First-principles data

Calculations on Ca2AuN [Cmcm] with HSE06 with spin-orbit coupling yield a k-space distance between the Weyl points nearest E_F (HSE06) of 0.00 Å⁻¹ and a base-10 logarithm of the electron carrier concentration per cubic centimeter at room temperature, calculated with the HSE06 hybrid functional of 20.0.